formula, space group, case, method, remark, result, expt.
Pd4GeSi3, R3, -, DFT-PBE, -, density 8.049 g/cm³; mean distance to the nearest neighbour 2.576 Å; lattice constant a 6.884 Å; lattice constant c 8.784 Å; mean distance from the Pd site to its 13 nearest neighbours 2.834 Å, -
Al4SbAs3, P-43m, -0.75% biaxial strain in the (001) plane, GFN1-xTB (tight binding), -, volume 22.5 Å³ per atom, -
HfZr2TiO8, I-4, uniaxial [110] strain of -1%, DFT-PBEsol, -, volume 10.9 Å³ per atom, -
Mg14AgSb, P-6m2, -, SevenNet-l3i5 (machine-learned potential), -, bulk modulus 41 GPa, -
MgZn5S6, R3, -, DFT-PBEsol, -, volume 19.8 Å³ per atom, -
Mg3Zn5S7Se, P3m1, "biaxial ε_∥ = -2%, (11-20) plane", DFT-PBEsol, -, strain normal to the (11-20) plane 2.013 %, -
HfSn2S3Se3, -, sheet, HSEsol, doubtful, ionization potential 6.82 eV, -
demicheleite-(Cl) (bismuth sulfide chloride), -, "biaxial ε_∥ = -1%, (001) plane", r2SCAN+D3(BJ), -, longest distance from Cl to its first shell of neighbours 2.912 Å; strain normal to the (001) plane 1.707 %, -
InGaSSe, -, sheet, optB86b-vdW, doubtful, electron affinity 4.80 eV, -
CrSi2, P6422, -, DFT (LDA), -, hole mass (harmonic mean over directions) 1.013 m_e, "hole mass = 3.2 m_e (C40, density-of-states)"
KLi2AuO2, I4mm, -, GW (G0W0@PBEsol), -, computed band gap 4.60 eV, -
Fe6Co5Ni, Pmmm, -, DFT-PBE, -, longest distance from Co to its first shell of neighbours 2.470 Å, -